{"formula": "Mo5Si3", "sg": "I4/mcm", "case": "W5Si3-type structure, in tension along [110], other stresses relaxed", "xc": "r²SCAN", "lowest zone-center optical phonon frequency under 10% tensile strain (negative = imaginary) [THz]": 2.32}
{"formula": "HfN", "sg": "Fm-3m", "case": "in shear on (111) along [11-2], other stresses relaxed", "xc": "r²SCAN", "remark": "past the first instability in r2SCAN", "frequency of the softest non-translational phonon mode in a small supercell under 28% shear strain (negative values denote imaginary modes) [THz]": -1.80, "frequency of the softest non-translational phonon mode in a small supercell under 31.5% shear strain (negative values denote imaginary modes) [THz]": -4.01, "frequency of the softest non-translational phonon mode in a small supercell under 35% shear strain (negative values denote imaginary modes) [THz]": -6.94}